Computed values

| formula | symmetry | functional | real part ε1 of the complex permittivity for 633 nm light | absorptive part ε2 of the complex permittivity for 633 nm light |
|---|---|---|---|---|
| rhombohedral Y-Mg-Al compound Y4Mg3Al | R-3m | r²SCAN | 0.55 | 18 |
| orthorhombic Ir-Cu-Al compound Ir2CuAl8 | Immm | r²SCAN | 9.5 | 27 |
| tetragonal Nb-Au-Zn compound NbAu2Zn | P4/mmm | r²SCAN | -3.3 | 14 |
| IrPdZnAl | P4mm | r²SCAN | -3.0 | 17 |
| NbAs2 | C2/m | r²SCAN | 21 | 18 |
| AgAuZn2 | Cm | r²SCAN | -16 | 14 |
| orthorhombic ScTi2NiIr2Al3 | Amm2 | r²SCAN | 1.9 | 24 |
| CuAl3 | P42/n | r²SCAN | -31 | 38 |
| tetragonal Ca-Y-Zn compound Ca4YZn5 | P4/mmm | r²SCAN | -3.0 | 8.5 |
| trigonal HfTi2Se6 (hafnium titanium selenide) | P-31m | r2SCAN+rVV10 | -1.0 | 16 |
| Mg2IrZn2 | C2/c | r²SCAN | -2.9 | 17 |
| tetragonal Zr-Co-Ga compound ZrCo2Ga5 | I4/mmm | r²SCAN | 7.6 | 20 |